When the reaction [C4H7O2]* + HfCl4 → Cl* + [C4H7O2]HfCl3* at a full inhibitor layer of butanoic acid (bound by nPrCOOH + OH* → C4H7O2* + H2O; 5.0 per nm²) on a-HfO2 with a surface OH coverage of 6.7 per nm² (slab cell with a surface area of 1.19 nm²) is calculated with optB88-vdW//r2SCAN+rVV10 (remark: not checked against measurements; a higher saddle may lie on the way; an unconfirmed saddle; one patch of a glass that a learned potential made), the transition-state energy relative to the separated reactants is 0.07 eV and the activation barrier relative to the adsorbed state is 0.70 eV.
When MoCl5 adsorbed on a full inhibitor layer of 1,2-ethanedithiol (bound by ethanedithiol → C2H5S2* + ½ H2; 3.4 per nm²) on bare (100) face of TiN (lateral cell area 1.78 nm², under 10 Pa of gas) is calculated with transition-state theory on r2SCAN+rVV10 (remark: not checked against measurements; it binds more strongly between the inhibitors; its electronic state is in doubt; the adsorbed precursor is ionized, so this holds only at about one per cell; the reference layer relaxed to a lower form; with estimated vibrations), the common logarithm of the fraction of sites occupied by the intact molecule at equilibrium at 400 °C, disregarding reactions is 0.0.
When the reaction MoF4(μ-O)* + H2 → MoHF3(μ-O)* + HF on Si(100)-(2×1), with one H on each dimer atom, carrying the product of MoOF4 → MoOF4* (with new covalent bonds, with further changes of bonds) (lateral cell area 1.18 nm², under 10 Pa of gas) is calculated with transition-state theory on rev-vdW-DF2//r2SCAN+rVV10 (remark: not checked against measurements; a higher saddle may lie on the way; other bonds change too; the precursor's own reaction is doubtful; the saddle may be that of another motion), the log10 of the site-normalized net reaction rate in s⁻¹ at 150 °C, with competing channels neglected is -4.4, the log10 of the site-normalized net reaction rate in s⁻¹ at 250 °C, with competing channels neglected is -2.7, the log10 of the site-normalized net reaction rate in s⁻¹ at 350 °C, with competing channels neglected is -1.5 and the log10 of the site-normalized net reaction rate in s⁻¹ at 450 °C, with competing channels neglected is -0.7.
When the reaction C4H9S* → C4H8 + S* + H* at a full inhibitor layer of butanethiol (bound by BuSH + OH* → C4H9S* + H2O; 3.8 per nm²) on disordered RuO2 layer on Ru(0001), with 3.8 OH per nm² (a model of ruthenium's native oxide) (slab cell with a surface area of 1.57 nm²) is calculated with r2SCAN+rVV10 (remark: this method missed its lab check on layers' densities and losses; its electronic state is in doubt; one patch of a glass that a learned potential made), the activation energy E_a is 1.60 eV.
We ran HSE06-D3(BJ)//r2SCAN+rVV10 on the reaction [C6H12BO2]* + Ru(tmm)(CO)3 → [C6H12BO2]Ru(tmm)(CO)2* + CO (Ru(tmm)(CO)3 = tricarbonyl(trimethylenemethane)ruthenium) at a full inhibitor layer of pinacolborane (bound by HBpin + H* → BC6H12O2* + H2; 1.7 per nm²) on a-Si3N4 surface bearing 4.3 NH2 groups and 4.3 NH groups per nm² (slab cell with a surface area of 1.16 nm²) (remark: not checked against measurements; its edge-sharing tetrahedra may be unusually reactive; one patch of a glass that a learned potential made; the slab has a lower form) and found that its transition-state energy relative to the separated reactants is 1.68 eV, its activation barrier relative to the adsorbed state is 2.26 eV, its energy of the adsorbed products relative to the separated reactants is 1.29 eV and its reaction energy to the fully separated products, referenced to the separated reactants is 1.30 eV.
We ran transition-state theory on optB88-vdW//r2SCAN+rVV10 on (1,3-cyclohexadiene)(methylcyclopentadienyl)iridium adsorbed on a full inhibitor layer of (dimethylamino)trimethylsilane (bound by SiMe3(NMe2) + H* → SiC3H9* + C2H7N; 2.8 per nm²), less one molecule per cell, on a-SiO2 with a surface OH coverage of 4.1 per nm² (slab cell with a surface area of 1.45 nm²) (remark: not checked against measurements; one patch of a glass that a learned potential made; the slab has a lower form; with estimated vibrations) and found that its Arrhenius E_des for intact molecular desorption at 250 °C is 0.82 eV, its base-10 logarithm of the rate constant for desorption of the intact molecule in s⁻¹ at 150 °C is 8.5, its base-10 logarithm of the rate constant for desorption of the intact molecule in s⁻¹ at 250 °C is 10.3 and its base-10 logarithm of the rate constant for desorption of the intact molecule in s⁻¹ at 350 °C is 11.6.
We ran rev-vdW-DF2//r2SCAN+rVV10 on H2O adsorbed on a full inhibitor layer of bis(dimethylamino)dimethylsilane (bound by SiMe2(NMe2)2 → SiC4H12N* + C2H6N*; 1.3 per nm²) on bare C54-TiSi2(001) (1.57 nm² cell) (remark: r2SCAN+rVV10 missed its lab check on layers' densities and losses; the slab has a lower form) and found that its energy change on adsorption of the intact molecule (negative if bound) is -0.67 eV.
We ran transition-state theory on r2SCAN+rVV10 on the reaction Al(iBu)3 → C12H26Al* + H* (by C-H scission; Al(iBu)3 = triisobutylaluminium) at a full inhibitor layer of butanethiol (bound by BuSH → C4H9S* + ½ H2; 6.1 per nm²) on clean W(110) (lateral cell area 1.48 nm², under 10 Pa of gas) (remark: not checked against measurements; from a constrained structure, not a true saddle; the final products' energy is unknown; with estimated vibrations) and found that its log10 of the site-normalized net reaction rate in s⁻¹ at 150 °C, with competing channels neglected is -53.1, its log10 of the site-normalized net reaction rate in s⁻¹ at 250 °C, with competing channels neglected is -43.6 and its log10 of the site-normalized net reaction rate in s⁻¹ at 350 °C, with competing channels neglected is -37.2.
We ran optB88-vdW//r2SCAN+rVV10 on the reaction TiBr4 → TiBr4* (between the inhibitors) at a full inhibitor layer of (dimethylamino)trimethylsilane (bound by SiMe3(NMe2) → SiC5H14N* + ½ H2; 1.9 per nm²) on clean Ru(0001) (slab cell with a surface area of 1.57 nm²) (remark: not checked against measurements; the inhibitors move aside, over an unknown barrier; the top may be a constrained point on the way into the layer) and found that its transition-state energy relative to the separated reactants is -0.81 eV.
We ran transition-state theory on rev-vdW-DF2//r2SCAN+rVV10 on the reaction Ru(dmbd)(CO)3 → Ru(dmbd)(CO)2* + CO (Ru(dmbd)(CO)3 = tricarbonyl(2,3-dimethylbutadiene)ruthenium) on F-terminated amorphous Al2O3 (7.2 F nm⁻²) (lateral cell area 1.11 nm², under 10 Pa of gas) (remark: this method missed its lab check on sticking probabilities; one patch of a glass that a learned potential made; the slab has a lower form) and found that its log10 of the site-normalized net reaction rate in s⁻¹ at 150 °C, with competing channels neglected is -7.4, its log10 of the site-normalized net reaction rate in s⁻¹ at 250 °C, with competing channels neglected is -6.2, its log10 of the site-normalized net reaction rate in s⁻¹ at 350 °C, with competing channels neglected is -5.3 and its log10 of the site-normalized net reaction rate in s⁻¹ at 450 °C, with competing channels neglected is -4.7.
We ran optB88-vdW//r2SCAN+rVV10 on H2 adsorbed on amorphous MoO3 with 4.1 OH per nm² (a model of molybdenum's native oxide), carrying the product of O-H* + Mo(NtBu)2(NMe2)2 → O-Mo(NtBu)2(NMe2)* + HNMe2 (slab cell with a surface area of 1.46 nm²) (remark: not checked against measurements; one patch of a glass that a learned potential made) and found that its energy change on adsorption of the intact molecule (negative if bound) is -0.14 eV.
When the reaction O-[C6H11]* + MoO2Cl2 → O-MoOCl2(O[C6H11])* at a full inhibitor layer of 3-hexyne (bound by hexyne + H* → C6H11*; 2.7 per nm²), less one molecule per cell, on native oxide of tungsten, modeled as amorphous WO3 with 4.1 OH per nm² (lateral cell area 1.46 nm², under 10 Pa of gas) is calculated with transition-state theory on HSE06-D3(BJ)//r2SCAN+rVV10 (remark: not checked against measurements; one patch of a glass that a learned potential made; the product can fall back, so it assumes a further step that takes 1 s; with estimated vibrations), the log10 of the site-normalized net reaction rate in s⁻¹ at 250 °C, with competing channels neglected is -19.2, the log10 of the site-normalized net reaction rate in s⁻¹ at 400 °C, with competing channels neglected is -15.1 and the log10 of the site-normalized net reaction rate in s⁻¹ at 550 °C, with competing channels neglected is -13.4.
When the reaction Mo(MeCp)(CO)(NO)* + H2 → MoH(CO)(NO)* + MeCpH on AlN(0001), with NH2 on three in four of the top Al atoms and NH3 on the rest, carrying the product of Mo(MeCp)(CO)2(NO) → Mo(MeCp)(CO)(NO)* + CO (slab cell with a surface area of 1.00 nm²) is calculated with optB88-vdW//r2SCAN+rVV10 (remark: not checked against measurements; the polar slab has an unscreened field; the reference surface relaxed to a lower form), the transition-state energy relative to the separated reactants is 1.31 eV and the reaction energy to the fully separated products, referenced to the separated reactants is 1.82 eV.
We ran transition-state theory on optB88-vdW//r2SCAN+rVV10 on H2 adsorbed on amorphous TiO2 with adsorbed O-Mo(PhEt)(PhEt·H)* (OH density 4.1 per nm²) from the addition of bis(ethylbenzene)molybdenum to O-H* with no gas-phase byproduct (lateral cell area 1.46 nm², under 10 Pa of gas) (remark: not checked against measurements; one patch of a glass that a learned potential made; the precursor's own reaction is doubtful) and found that its common logarithm of the fraction of sites occupied by the intact molecule at equilibrium at 250 °C, disregarding reactions is -6.7.
We ran rev-vdW-DF2//r2SCAN+rVV10 on the reaction [C4H9S]* + Cu(hfac)2 → hfac* + [C4H9S]Cu(hfac) (Cu(hfac)2 = bis(hexafluoroacetylacetonato)copper) at a full inhibitor layer of butanethiol (bound by BuSH → C4H9S* + ½ H2; 6.1 per nm²), less one molecule per cell, on bare Cu(111) (1.48 nm² cell) (remark: not checked against measurements; a surface atom is drawn up, over an unknown barrier; from a constrained structure, not a true saddle; the adsorbed precursor is ionized, so this holds only at about one per cell) and found that its activation barrier relative to the adsorbed state is 2.52 eV.
When the reaction O-H* + Hf(NEtMe)4 → O-Hf(NEtMe)3* + HNEtMe (Hf(NEtMe)4 = tetrakis(ethylmethylamido)hafnium) on hydroxylated wurtzite ZnO(0001), with 5.6 bridging OH per nm² (1.08 nm² cell, gas at 10 Pa) is calculated with transition-state theory on optB88-vdW//r2SCAN+rVV10 (remark: r2SCAN+rVV10 missed its lab check on sticking probabilities; crowded by its periodic images; other bonds change too; the polar slab has an unscreened field; with estimated vibrations), the log10(k_−1/s⁻¹) for the reverse step at 250 °C is 6.0 and the log10 of the reactive sticking probability at 250 °C is 0.0.
When MoO2Cl2 adsorbed on a full inhibitor layer of aniline (bound by aniline → C6H6N* + H*; 3.6 per nm²), less one molecule per cell, on clean CoSi2(111) surface with Si-Co-Si trilayer termination (slab cell with a surface area of 1.10 nm²) is calculated with r2SCAN+rVV10 (remark: not checked against measurements; includes a rearrangement of the surface), the energy change on adsorption of the intact molecule (negative if bound) is -2.93 eV.
We ran transition-state theory on rev-vdW-DF2//r2SCAN+rVV10 on the reaction HfCpCl3 → HfCl3* + C5H5* (HfCpCl3 = trichloro(cyclopentadienyl)hafnium) on clean Co(0001) (lateral cell area 0.84 nm², under 10 Pa of gas) (remark: this method missed its lab check on sticking probabilities; from a constrained structure, not a true saddle; with estimated vibrations) and found that its log10 of the rate constant from the adsorbed state in s⁻¹ at 250 °C is 4.8.
When tricarbonyl(trimethylenemethane)ruthenium adsorbed on a full inhibitor layer of aniline (bound by aniline + OH* → C6H6N* + H2O; 4.3 per nm²) on a-InGaZnO4 with a surface OH coverage of 6.9 per nm² (slab cell with a surface area of 1.16 nm²) is calculated with transition-state theory on r2SCAN+rVV10 (remark: not checked against measurements; one patch of a glass that a learned potential made; the slab has a lower form; with estimated vibrations), the Arrhenius E_des for intact molecular desorption at 250 °C is 0.47 eV, the log10(ν_des / s⁻¹) for desorption of the intact molecule at 250 °C is 17.6, the base-10 logarithm of the rate constant for desorption of the intact molecule in s⁻¹ at 150 °C is 11.9 and the base-10 logarithm of the rate constant for desorption of the intact molecule in s⁻¹ at 250 °C is 13.0.
We ran transition-state theory on optB88-vdW//r2SCAN+rVV10 on the reaction O-H* + Hf(NMe2)4 → O-Hf(NMe2)3* + HNMe2 (Hf(NMe2)4 = tetrakis(dimethylamido)hafnium) at a full inhibitor layer of bis(dimethylamino)dimethylsilane (bound by SiMe2(NMe2)2 + H* → SiC4H12N* + C2H7N; 2.8 per nm²) on (0001) surface of wurtzite CoO bearing 5.7 bridging OH groups per square nanometre, representing cobalt native oxide (lateral cell area 1.40 nm², under 10 Pa of gas) (remark: not checked against measurements; from a constrained structure, not a true saddle; this method nearly closes the oxide's gap; with estimated vibrations) and found that its log10 of the rate constant from the adsorbed state in s⁻¹ at 250 °C is -46.9.
When the reaction MoCl5 → MoCl4* + Cl* at a full inhibitor layer of butanethiol (bound by BuSH → C4H9S* + H*; 4.4 per nm²) on bare NiSi(010), in the setting Pnma, whose b is the shortest axis (1.13 nm² cell) is calculated with rev-vdW-DF2//r2SCAN+rVV10 (remark: not checked against measurements; other bonds change too; the slab has a lower form), the energy of the adsorbed products relative to the separated reactants is -0.42 eV.
When the reaction [C4H9S]* + Hf(NMe2)4 → NMe2* + [C4H9S]Hf(NMe2)3 (Hf(NMe2)4 = tetrakis(dimethylamido)hafnium) at a full inhibitor layer of butanethiol (bound by BuSH + OH* → C4H9S* + H2O; 5.8 per nm²) on hydroxylated hexagonal La2O3(0001) slab with a surface OH concentration of 10.0 nm⁻² (lateral cell area 1.20 nm², under 10 Pa of gas) is calculated with transition-state theory on ωB97M-V//r2SCAN+rVV10 (remark: not checked against measurements; from a constrained structure, not a true saddle; the final products' energy is unknown; the slab has a lower form; the surface has many forms, and lower ones may exist; with estimated vibrations), the log10 of the site-normalized net reaction rate in s⁻¹ at 150 °C, with competing channels neglected is -108.7, the log10 of the site-normalized net reaction rate in s⁻¹ at 250 °C, with competing channels neglected is -89.5 and the log10 of the site-normalized net reaction rate in s⁻¹ at 350 °C, with competing channels neglected is -76.4.
When the reaction PH2(tBu) → PH(tBu)* + H* (PH2(tBu) = (tert-butyl)phosphine) on 2×1 reconstruction of the Si0.5Ge0.5 (100) surface terminated with one hydrogen per dimerized atom (slab cell with a surface area of 1.22 nm²) is calculated with ωB97M-V//r2SCAN+rVV10 (remark: r2SCAN+rVV10 missed its lab check on barriers; one random arrangement of the alloy), the activation barrier relative to the adsorbed state is 1.20 eV and the transition-state energy relative to the separated reactants is 0.73 eV.